First-principles data

Within LDA+U, VNbO$_4$ [I$\bar{4}$m2, #119] is found to have a density of states within about 0.2 eV of the Fermi level of 0.045 states/eV per atom, a spin polarisation near the Fermi level of 78.27 % and a largest spin moment on one atom of 1.840 μB.
IrNi$_5$ [P$\bar{6}$2m, #189] (ε$_{biax}$ = -0.75% in the (0001) plane) was studied in LDA, where its density of states within about 0.2 eV of the Fermi level equals 1.707 states/eV per atom, its spin polarisation near the Fermi level equals -37.00 %, its largest spin moment on one atom equals 0.647 μB, its magnetocrystalline anisotropy (positive for an easy axis) equals 0.478 meV/atom, its magnetocrystalline anisotropy per volume (positive for an easy axis) equals 7.169 MJ/m³ and its orbital moment of the most magnetic element equals -0.017 μB.
Within LDA, Zr$_6$CrAs$_2$ [P$\bar{6}$2m, #189] (external pressure of 20 GPa) is found to have a density of states within about 0.2 eV of the Fermi level of 0.699 states/eV per atom.
Within PBEsol, Ta$_3$Nb$_3$Pt$_2$ [Pmm2, #25] is found to have a density of states within about 0.2 eV of the Fermi level of 1.181 states/eV per atom, a shear modulus (Hill average) of 97.02 GPa, a Young's modulus (Hill average) of 255.6 GPa, a Poisson's ratio (Hill average) of 0.317, a longitudinal speed of sound in a polycrystal of 4.936 km/s and a transverse speed of sound in a polycrystal of 2.554 km/s.
Within PBEsol, LaAu$_5$ [P6/mmm, #191] is found to have a density of states within about 0.2 eV of the Fermi level of 0.484 states/eV per atom, a shear modulus (Hill average) of 35.11 GPa, a Young's modulus (Hill average) of 96.75 GPa, an elastic constant C11 of 190.7 GPa, an elastic constant C12 of 105.1 GPa and an elastic constant C13 of 99.38 GPa.
Rb$_2$AgRuF$_6$ [Fm$\bar{3}$m, #225] was studied in revTPSS, where its density of states within about 0.2 eV of the Fermi level equals 0.832 states/eV per atom, its spin polarisation near the Fermi level equals -100 % and its largest spin moment on one atom equals 0.819 μB.
Within HSE06, ScCu$_4$Cd [F$\bar{4}$3m, #216] is found to have a density of states within about 0.2 eV of the Fermi level of 0.395 states/eV per atom, a shear modulus (Hill average) of 58.69 GPa, a Young's modulus (Hill average) of 148.9 GPa, an elastic constant C11 of 175.0 GPa, an elastic constant C12 of 72.99 GPa and an elastic constant C44 of 64.46 GPa.
Fe6InSi [R-3m] (no spin) was studied in r2SCAN, where its density of states within about 0.2 eV of the Fermi level equals 1.693 states/eV per atom.
CuInSn$_6$ [R$\bar{3}$, #148] was studied in r2SCAN, where its density of states within about 0.2 eV of the Fermi level equals 0.470 states/eV per atom.
Within r2SCAN, Pd$_4$InSn$_2$Sb [I4/mmm, #139] (cell parameters taken from Au$_4$InSn$_2$Sb) (remark: doubtful) is found to have a density of states within about 0.2 eV of the Fermi level of 0.595 states/eV per atom.
Nb$_2$MoRu [P4/mmm, #123] was studied in HSE06, where its density of states within about 0.2 eV of the Fermi level equals 0.264 states/eV per atom and its mean Fermi velocity equals 5.788 10⁵ m/s.
yuanjiangite (AuSn) (uniaxial strain ε = -1.5% along [0001]) was studied in TASK, where its density of states within about 0.2 eV of the Fermi level equals 0.289 states/eV per atom and its mean Fermi velocity equals 13.12 10⁵ m/s.
Ba2CoOsO6 [I4/mmm] (on the lattice of Sr2CoOsO6) was studied in PBEsol, where its density of states within about 0.2 eV of the Fermi level equals 0.772 states/eV per atom, its spin polarisation near the Fermi level equals 23.78 %, its shear modulus (Hill average) equals 82.39 GPa, its Young's modulus (Hill average) equals 218.5 GPa, its largest spin moment on one atom equals 2.521 μB and its Poisson's ratio (Hill average) equals 0.326.
Sr$_2$FeCrSe$_6$ [Fm$\bar{3}$m, #225] was studied in r2SCAN, where its density of states within about 0.2 eV of the Fermi level equals 0.608 states/eV per atom, its spin polarisation near the Fermi level equals 33.43 % and its largest spin moment on one atom equals 3.441 μB.
Ti$_4$SnC$_2$Se [P$\bar{6}$m2, #187] (external pressure of 20 GPa) was studied in LDA, where its density of states within about 0.2 eV of the Fermi level equals 0.392 states/eV per atom.
BaZnSi [P63/mmc] (+2.4% biaxial strain in the (10-10) plane) was studied in HSE06, where its density of states within about 0.2 eV of the Fermi level equals 0.168 states/eV per atom.